Simulation summary

1. near-interface O vacancy in SiO2/4H-SiC(11-20), 0.0 Å into the amorphous SiO2 from interface 1, total charge 0, reaction: Si-Si + H2O → Si-OH + H-Si: r2SCAN+rVV10 + transition-state theory with a kT/h prefactor (remark: one path at one site in one model; an end point may not be fully relaxed; may include a change elsewhere in the stack; not checked against measurements) base-10 logarithm of the zero-point-corrected forward rate in s⁻¹ at 125 °C -1.5, base-10 logarithm of the zero-point-corrected forward rate in s⁻¹ at 400 °C 4.6, base-10 logarithm of the reverse rate constant (s⁻¹) including zero-point energy at 125 °C -6.9, base-10 logarithm of the reverse rate constant (s⁻¹) including zero-point energy at 400 °C 1.4
2. amorphous Ga-Zn oxide (Ga:Zn = 5:1), O atom (bonded to 3 Ga; 3.95 Å from the defect) at an O vacancy (charge 0; the missing O was bonded to 2 Ga and 2 Zn; nearest metals Zn at 1.6 Å, Ga at 1.6 Å, Zn at 2.2 Å, Ga at 2.3 Å and Ga at 3.2 Å): r2SCAN meta-GGA (remark: such values missed their lab check; a learned potential made the glass; the sign means little, as η is near 1) ¹⁷O NMR quadrupolar coupling parameter C_Q 4.05 MHz, quadrupole asymmetry parameter η 0.90
3. InGaZnO4 with an amorphous structure, In atom (bonded to 6 O; 3.57 Å from the defect) at interstitial H (charge -1; as H on metal; nearest metals Zn at 1.6 Å, Zn at 1.7 Å, Zn at 3.0 Å, Ga at 3.1 Å and Zn at 3.2 Å): LAK on r2SCAN geometries (remark: such values missed their lab check, which had only other elements; a learned potential made the glass; usually not the lowest form at this charge) C_Q(¹¹⁵In) -158 MHz
4. amorphous mixed oxide of indium, gallium and zinc in the atomic proportions 1:1:2, O atom (of a hydroxyl; neighbours Zn at 1.95 Å (which has 4 O), Zn at 2.13 Å (4 O), In at 2.22 Å (6 O); H at 0.996 Å; 1.0 Å from the defect) at interstitial H (charge -1; as a hydroxyl; nearest metals Zn at 2.3 Å, Zn at 2.4 Å, In at 2.5 Å, Ga at 2.6 Å and Ga at 2.8 Å): r2SCAN meta-GGA (remark: such values missed their lab check; a learned potential made the glass; it may ionize in a larger cell; metals trap two of the electrons, and in HSE06 such forms are almost never as stable as charge +1) ¹⁷O NMR quadrupolar coupling parameter C_Q -4.38 MHz, quadrupole asymmetry parameter η 0.52
5. α-AlF3(01-12) with one added AlF3 unit, reaction Al* + 3 F* + 3 Sn(acac)2(g) → Al(acac)3(g) + 3 SnF(acac)(g) at the added Al atom (originally bonded to 5 F), 1.92 nm² cell: r2SCAN+rVV10 (remark: this method missed its lab check on which materials etch) overall reaction energy per removed atom 1.61 eV
6. reaction Ru(cyclo[CCHCHCHCH])(Cp)* → Ru(Cp)* + cyclo[CCHCHCHCH]* on Ru/Si-terminated CsCl-type RuSi(110): rev-vdW-DF2 (remark: the saddle has no imaginary mode on a rigid slab; the barrier may be too low, as DFT didn't follow the whole path) Ru-C separation at the saddle point for the dissociating bond 3.26 angstrom, transition-state net Bader charge of the adsorbate -0.84 e, zero-point energy correction to the forward activation energy -0.03 eV
7. gas-phase reaction HfCl2(OH)2 → HfCl(OH)2 + Cl: PBE0-D3(BJ) (remark: not checked against measurements) bond dissociation enthalpy at 298 K 505.7 kJ mol⁻¹, ΔS(298 K, 1 bar) for the reaction 132 J/(mol K)
8. H2O on α-quartz SiO2(0001) with 9.7 geminal silanols per nm², molecular adsorption, coverage 0.70 nm⁻²: rev-vdW-DF2//r2SCAN+rVV10 (remark: the same calculation in r2SCAN+rVV10 missed its lab check) binding energy to the surface (negative if bound) -0.51 eV